Task: estimate the HSE06 result for cubic Li₃InN₂ [Ia3̄].
Answer: calculated direct gap Eg^dir 2.34 eV, density 4.27 g/cm³ and signed distance to the hull of all other phases (positive above) -54 meV/atom

Q: What does HSE06 give for NaCa2AgSb2 [P21/m]?
A: The calculated direct gap Eg^dir is 1.09 eV and the density is 4.64 g/cm³.

Task: estimate the r2SCAN+U result for monoclinic Li₅VO₂F₄ [C2/m] (remark: the magnetic order is undecided).
Answer: maximum on-site magnetic moment 1.45 μ_B and μ_0M_s 0.00 T

Q: What does G0W0 from r2SCAN give for tetragonal Sr₂GaTaO₆ [I4/m]?
A: The smallest direct quasiparticle gap from G0W0 on top of r2SCAN is 6.32 eV and the ΔEg (direct minus fundamental, G0W0 from r²SCAN) is 0.00 eV.

Task: estimate the LDA result for BCl3 [P63/m].
Answer: absorption length at 30.4 nm (TDDFT) 256.1 nm, absorption length at 58.4 nm (TDDFT) 10.7 nm, TDDFT reflectance at 30.4 nm 0.33 %, TDDFT reflectance at 58.4 nm 8.8 % and ratio of the absorption depth at 30.4 nm to that at 58.4 nm 23.9

Q: What does PBE give for FePd2Cu [I4/mmm]?
A: The maximum on-site magnetic moment is 3.24 μ_B, the μ_0M_s is 0.80 T, the abs((N_↑ − N_↓)/(N_↑ + N_↓)) at EF is 45 % and the FM stabilisation energy against the most favourable competing order is 54 meV per magnetic atom.

Q: What does r2SCAN, of the electrons alone, at long wavelengths give for rhombohedral LaBN₂ [R3̄m]?
A: The optical index n is 2.111 and the birefringence is 0.252.

Q: What does r2SCAN give for orthorhombic Tl₃NbO₄ [Imm2]?
A: The electron effective mass is 0.75 mₑ.

Q: What does r2SCAN give for monoclinic Lu₂(CN₂)Br₄ [C2/m]?
A: The high-frequency dielectric constant is 3.40.

Q: What does HSE06 give for orthorhombic Y₂O₂S [Immm]?
A: The calculated direct gap Eg^dir is 4.48 eV.

Q: What does BEEF-vdW give for ReCoP [Pnma]?
A: The density is 12.80 g/cm³ and the total DOS at the Fermi energy is 0.96 per eV per atom.

Q: What does r2SCAN+rVV10, at 0 K, by one route give for rhombohedral KNaNb₂O₆ [R3]?
A: The spontaneous electric polarisation (Ps) is 46.4 μC/cm².
Experimentally, Na0.5K0.5NbO3 (alloy, perovskite, Amm2) has a spontaneous polarisation of 21 μC/cm² (298 K, saturated polarization at 80 kV/cm, c-axis textured film on Pt80Ir20, P-E hysteresis loop).